Computed values

compound; system; theory; remark; result
a Si dangling bond (backed by three Si) near the interface of HfO2 on Si(001); 0.7 Å into the Si from interface 2, the lower (001) face of Si against HfO2, total charge 0, reaction: Si• + H2S → Si-SH + H; r²SCAN; "one path at one site in one model; the released atom ends up bonded, not free; the reactants have a lower arrangement; not checked against measurements"; energy of the initial state relative to the neutral dangling bond alone and H2S in the gas 0.21 eV
gallium dangling bond back-bonded to three nitrogen atoms near the interface of SiO2 on polar GaN faces; 0.7 Å into the GaN from interface 1, the Ga face, (0001), of GaN against SiO2, total charge 0, reaction: among the atoms of Ga• + H2S, a step that breaks Ga-O, Ga-O and S-H and forms Ga-H and Ga-S; HSE06; "one path at one site in one model; not checked against measurements"; "energy of the initial state relative to the neutral dangling bond alone and H2S in the gas 0.98 eV; energy of the final state relative to the neutral dangling bond alone and H2S in the gas -0.16 eV"